Task: estimate the r2SCAN meta-GGA result for In2(CN2)3 in P6322.
Answer: calculated density 3.77 g/cm³ and crystal binding energy relative to isolated atoms 5.17 eV/atom

Q: What does r2SCAN meta-GGA give for rhombohedral LuYBi2 in No. 166?
A: The calculated density is 9.20 g/cm³, the signed distance to the hull of all other phases (positive above) is 0 meV per atom, the crystal binding energy relative to isolated atoms is 4.27 eV/atom and the DOS(EF) is 0.11 per eV per atom.